First-principles data

crystal  space group  case  functional  remark  result  lab value
MnCoNi6  P4/mmm  (001)-plane biaxial strain: +1.5%  MEAM (force field)  -  energy difference ΔE with respect to the unstrained lattice 3.362 meV atom⁻¹; mean in-plane normal stress in the tension-positive convention 3.155 GPa  -
CsRbTeI6  F-43m  +4.5% strain along the [001] axis, no transverse cell relaxation  DFT-LDA  -  calculated energy band gap 0.73 eV  -
TlAl2CP  P4mm  -  DFT (PBE)  doubtful: it includes the strain energy of another functional's geometry  formation energy 0.04 eV/atom  -
GeSb2Se2Te2  R-3m  P = 3 GPa  DFT (PBEsol)  -  lattice constant a 4.030 Å; c 37.11 Å; mass per unit volume 6.961 g/cm3; nearest-neighbor distance averaged over all atoms 2.845 Å; shortest Te–X distance (X in the first shell) 2.843 Å; longest Te bond length in the first coordination shell 3.040 Å  -
dolomite-type SrB2SnO6  -  -  mBJ  -  calculated energy band gap 5.22 eV  -
Cd2ScAl3O8  R-3m  -  DFT (PBEsol)  -  m_e* 0.31 m_e  -
Co3Ni4Cu  P4mm  under uniaxial strain of +1% in the [100] direction  EAM (force field)  -  energy difference ΔE with respect to the unstrained lattice 0.664 meV atom⁻¹; tension-positive uniaxial stress 1.883 GPa  -
zinc-blende GaP  F-43m  under uniaxial strain of -1% in the [110] direction  r2SCAN meta-GGA  -  m_e* 0.31 m_e  GaP (F-43m): electron mass 0.25 m_e (n-type, cyclotron mass, B along [100], pulsed-field cyclotron resonance)
ZnGeBr6  -  sheet  DFT (PBEsol)  -  electron affinity χ 5.65 eV  -
NaNbO3  R3c  -  DFT (PBE)  -  calculated energy band gap 2.84 eV  NaNbO3 (perovskite, Pbcm): band gap 3.3 eV
Ge2Si  I-4m2  (001)-plane biaxial strain: -1%  Tersoff (force field)  -  volume per atom 21.4 Å³ per atom  -
rutile HfO2  P42/mnm  +1% uniaxial strain along [110]  SevenNet-0+D3(BJ) (machine-learned potential)  -  energy difference ΔE with respect to the unstrained lattice 1.384 meV atom⁻¹; tension-positive uniaxial stress 3.502 GPa  -
GaAl3As3Sb  R3m  -  r2SCAN meta-GGA  -  volume per atom 24.4 Å³ per atom  -
Sn3Ge6Si  R3m  (0001)-plane biaxial strain: -0.5%  DFT-LDA  -  calculated energy band gap 0.00 eV  -
PdNi3Ge2Si2  Pm  -  DFT (PBE)  -  lattice constant a 5.409 Å; cell parameter along the b axis 3.436 Å; c 5.910 Å; mass per unit volume 7.314 g/cm3; nearest-neighbor distance averaged over all atoms 2.349 Å; β angle of the conventional unit cell 90.29 deg  -
SiGe  Imm2  (010)-plane biaxial strain: +1%  DFT (PBEsol)  -  harmonic mean of the directional hole effective masses 0.137 m_e; energy difference ΔE with respect to the unstrained lattice 2.315 meV atom⁻¹; mean in-plane normal stress in the tension-positive convention 1.808 GPa  -